Calculated properties

When YAsO4 (space group P21/c) is calculated with vdW-DF-cx, the CBM effective mass is 0.46 m_e.
When Sr3Al2O6 (space group I4/mmm) (+1.2% biaxial strain in the (100) plane) is calculated with MS0, the CBM effective mass is 0.59 m_e.
We ran TASK on V2MoO8 (space group Cmm2) (+1.5% uniaxial strain along [100], other dimensions held) and found that its CBM effective mass is 1.02 m_e.
We ran HLE16 on ordered RbMg₀.₅Cd₀.₅F₃ (space group Fm-3m) (+1% biaxial strain in the (001) plane) and found that its CBM effective mass is 0.82 m_e.
We ran r2SCAN on K2HgSiTe4 (space group I-42m) (+1.5% uniaxial strain along [001], other dimensions held) and found that its CBM effective mass is 0.36 m_e.
When Ag₃FO₄S (space group P-43m) (-3.6% biaxial strain in the (001) plane, other dimensions held) is calculated with PBEsol, the CBM effective mass is 0.41 m_e.
We ran PBEsol on Al₂Mg₂O₅ (space group P6₃/mmc) and found that its CBM effective mass is 0.34 m_e.
When BaO₇Sc₄ (space group Pmmn) is calculated with PBEsol, the CBM effective mass is 0.53 m_e.
When SSeTeZn₃ (space group Imm2) (-1.5% uniaxial strain along [010]) is calculated with PBEsol, the CBM effective mass is 0.11 m_e.
When YAuO2 (space group P63/mmc) (+3% uniaxial strain along [11-20]) is calculated with SCAN, the CBM effective mass is 0.40 m_e.
When In3Al2P3As2 (space group R3m) (-3.6% biaxial strain in the (0001) plane, other dimensions held) is calculated with PBEsol, the CBM effective mass is 0.34 m_e.
We ran HSE06+D3 on F₂O₆P₂Ti (space group P-3m1) and found that its CBM effective mass is 1.38 m_e.
When AlInSe₃ (space group R3m) is calculated with r2SCAN+D3(BJ), the CBM effective mass is 0.15 m_e.
When PbSSeZn (space group R3m) (on the lattice of HgZnSSe) is calculated with r2SCAN, the CBM effective mass is 0.70 m_e.
When BrO₆SrTl (space group P312) is calculated with optB88-vdW, the CBM effective mass is 0.43 m_e.
We ran r2SCAN on AsS₃Y₃ (space group Cm) (on the lattice of In3AsS3) and found that its CBM effective mass is 2.27 m_e.